Computed values

| compound | theory | remark | electron barrier [eV] | hole barrier [eV] |
|---|---|---|---|---|
| trigonal Mg₃Sb₂(101̄1) covered by cubic Cu(111), coincidence cell 2 | r²SCAN+rVV10 with HSE06 band edges | this method failed a lab check: a barrier's change between two metals on one substrate | 0.0355 | 0.482 |
| Yb on CdS(000-1) | r²SCAN with HSE06 band edges | this method failed a lab check: a barrier's change between two contacts on one III–V crystal; this method failed a lab check: a barrier's change between two nitrides or other such compounds on Si or Ge | 0.126 | 2.04 |
| cubic KH(100) covered by cubic Ag(100) | r²SCAN+rVV10 with HSE06 band edges | this method failed a lab check: a barrier's change between two metals on one substrate | 0.656 | 3.85 |
| I4/mcm Zr2Si(101) on I-4 ZnGa2Se4(100) | r²SCAN+rVV10 with HSE06 band edges | this method failed a lab check: a barrier's change between two metals on one substrate | 0.969 | 1.46 |